Computed values

Calculations on dichlorobis(cyclopentadienyl)hafnium adsorbed on Si(100)-(2×1):H with one H per dimer atom (slab cell with a surface area of 1.18 nm²) with optB88-vdW//r2SCAN+rVV10 (remark: not checked against measurements) yield a molecular adsorption energy (negative if bound) of -0.73 eV.